Computed values

According to r²SCAN, Ba3Ga2In2O10Sr (P1) has an effective mass of electrons of 0.29 m₀.
According to PBEsol, Ag2KO4V (I-42m) has an effective mass of electrons of 1.06 m₀.
At the LAK level, CHf2N4 (P-3m1) shows an effective mass of electrons of 0.91 m₀.
At the PBEsol level, AcO6ScTe (P312) shows an effective mass of electrons of 0.52 m₀.
At the r²SCAN level, In6Ga2As4SbP3 (Fmm2) shows an effective mass of electrons of 0.03 m₀.
According to mTASK, MgGeAsP (I212121) has an effective mass of electrons of 0.46 m₀.
At the r²SCAN level, BrCs5H4 (C2/m) (remark: doubtful) shows an effective mass of electrons of 1.21 m₀.
At the PBEsol level, AgAu2Se4V (P-42m) (remark: doubtful) shows an effective mass of electrons of 1.56 m₀.
According to r²SCAN+rVV10, AgCl7Rb2 (C2/m) has an effective mass of electrons of 0.81 m₀.
At the BEEF-vdW level, Se4SnTl2Zn (I-42m) shows an effective mass of electrons of 0.39 m₀.
At the PBEsol level, Cl2HgO2Sn2 (C2/m) shows an effective mass of electrons of 0.50 m₀.
According to r²SCAN, Ba3La4O9 (R3) has an effective mass of electrons of 0.65 m₀.